DFT results

a-In-Zn-O (cation ratio In:Zn = 5:1), In atom (bonded to 6 O; 2.67 Å from the defect) at an O vacancy holding two H (charge +2; as one H on metal and a hydroxyl; the missing O was bonded to 3 In; nearest metals In at 2.0 Å, In at 2.3 Å, In at 2.7 Å, Zn at 2.8 Å and In at 3.5 Å) / HSE06 on r2SCAN geometries (remark: such values missed their lab check, which had only other elements; a learned potential made the glass) / quadrupole coupling constant C_Q of ¹¹⁵In: -289 MHz
amorphous In-Ga-Zn oxide (In:Ga:Zn = 3:2:1), In atom (neighbours O at 2.12, 2.14, 2.15 and 2.19 Å; H at 1.76 Å; nearest metal Ga at 3.15 Å; 1.76 Å from the defect) at interstitial H (charge -1; as H on metal; nearest metals In at 1.8 Å, Zn at 2.1 Å, Ga at 2.7 Å, Zn at 3.1 Å and Ga at 3.5 Å) / r²SCAN (remark: such values missed their lab check, which had only other elements; a learned potential made the glass; usually not the lowest form at this charge) / quadrupole coupling constant C_Q of ¹¹⁵In: -184 MHz / electric field gradient asymmetry parameter: 0.43
a-InGaZnO (In:Ga:Zn = 2:1:3), In atom (bonded to 6 O; 3.60 Å from the defect) at an O vacancy holding one H (charge -1; as H on metal; the missing O was bonded to 2 In and 2 Zn; nearest metals Zn at 1.5 Å, In at 1.7 Å, Zn at 2.1 Å, In at 2.5 Å and In at 3.5 Å) / HSE06 on r2SCAN geometries (remark: such values missed their lab check, which had only other elements; a learned potential made the glass; it may ionize in a larger cell; metals trap two of the electrons, and in HSE06 such forms are almost never as stable as charge +1) / quadrupole coupling constant C_Q of ¹¹⁵In: 176 MHz
a-In-Zn-O (cation ratio In:Zn = 1:2), In atom (bonded to 6 O at 2.08 to 2.61 Å), non-defective cell, melt-quench realization 3 / HSE06 on r2SCAN geometries (remark: such values missed their lab check, which had only other elements; a learned potential made the glass; the sign means little, as η is near 1) / quadrupole coupling constant C_Q of ¹¹⁵In: 142 MHz
a-InGaZnO (In:Ga:Zn = 10:1:1), In atom (bonded to 6 O at 2.10 to 2.36 Å), non-defective cell, melt-quench realization 6 / r²SCAN (remark: such values missed their lab check, which had only other elements; a learned potential made the glass) / quadrupole coupling constant C_Q of ¹¹⁵In: 170 MHz / electric field gradient asymmetry parameter: 0.56
a-In-Zn-O (cation ratio In:Zn = 2:1), In atom (bonded to 6 O at 2.06 to 2.33 Å) (the lower in coupling of 2 such), non-defective cell, melt-quench realization 6 / r²SCAN (remark: such values missed their lab check, which had only other elements; a learned potential made the glass) / quadrupole coupling constant C_Q of ¹¹⁵In: -237 MHz / electric field gradient asymmetry parameter: 0.77
a-In-Ga-O (cation ratio In:Ga = 1:2), In atom (bonded to 5 O; 3.59 Å from the defect) at an O vacancy (charge 0; the missing O was bonded to 3 In and 1 Ga; nearest metals Ga at 1.8 Å, In at 2.0 Å, In at 2.0 Å, In at 2.8 Å and In at 3.6 Å) / r²SCAN (remark: such values missed their lab check, which had only other elements; a learned potential made the glass) / quadrupole coupling constant C_Q of ¹¹⁵In: 192 MHz / electric field gradient asymmetry parameter: 0.44
a-InGaZnO (In:Ga:Zn = 1:4:1), In atom (bonded to 5 O; to 4 O without the defect; 1.85 Å from the defect) at an O vacancy (charge +2; the missing O was bonded to 1 In and 2 Ga; nearest metals In at 1.8 Å, Ga at 2.2 Å, Ga at 2.5 Å, In at 3.2 Å and Ga at 3.5 Å) / LAK on r2SCAN geometries (remark: such values missed their lab check, which had only other elements; a learned potential made the glass; includes a lasting rearrangement of the glass; the sign means little, as η is near 1) / quadrupole coupling constant C_Q of ¹¹⁵In: 100 MHz